With r²SCAN, we obtain for tetragonal Rb2ThUO6 (P4/mmm) an atomic volume of 17.5 Å3/atom.

With GGA-PBE, we obtain for cubic SrIrAs (P213) an atomic volume of 23.8 Å3/atom.

With vdW-DF-cx, we obtain for tetragonal Ag3PSe4 (I-4) an atomic volume of 21.2 Å3/atom.

Calculations on 211 MAX phase Zr2AlC with r²SCAN yield an atomic volume of 17.4 Å3/atom.

Calculations on Cs2HgSn (Cmcm) with HSE06 yield an atomic volume of 47.6 Å3/atom.

Calculations on Rb4Mg2FeCl11 (Amm2) with r2SCAN+U+rVV10 yield an atomic volume of 27.3 Å3/atom.

With r²SCAN, we obtain for MoPt (P4/mmm) an atomic volume of 15.2 Å3/atom.

Calculations on Re2FeB2 (Immm) (no spin) with r²SCAN yield an atomic volume of 9.8 Å3/atom.